Simulation summary

Crystal	Space group	Functional	Result
RuLa3C4	C2/m	DFT-r2SCAN	electric field gradient (EFG) V_zz at ruthenium nuclei -22.2 ×10²¹ V/m²; asymmetry parameter η of the Ru EFG tensor 0.04; modulus of the ruthenium nuclear quadrupole coupling e²Qq/h 246 MHz; highest Ru NQR frequency 73.9 MHz
SnHfSe4	C2/m	r2SCAN+rVV10	heat of formation -0.94 eV/atom
TaFe4Zn	F-43m	DFT-r2SCAN	K_0 178 GPa
AlIn2MnS6	C2/c	DFT-r2SCAN	maximum integrated spin magnetization within an atomic sphere 3.69 Bohr magnetons
Cu2Y2O5	Pnma	DFT-r2SCAN	average net Bader charge per Y atom 2.25 e; average net Bader charge per Cu atom 1.04 e; average net Bader charge per O atom -1.32 e
AuHfGe2	P4/nmm	DFT-r2SCAN	real part of the dielectric constant at a wavelength of 633 nm -4.4; imaginary dielectric function ε_2(633 nm) 24
SrSiTeO6	P312	r2SCAN shifted to the HSE06 gap	E_onset (direct absorption, α = 1/μm) 5.72 eV; theoretical absorption threshold measured from the band-gap energy 0.30 eV; E_onset (direct absorption, α = 10/μm) 6.11 eV; direct contribution to the absorption coefficient at 589 nm 0.00 per μm; maximum theoretical PV efficiency for a 0.5-micrometer-thick absorber (direct absorption only) 0.0 %
InCo6Sc12	Im-3	DFT-r2SCAN	total magnetic moment per atom 0.05 Bohr magnetons per atom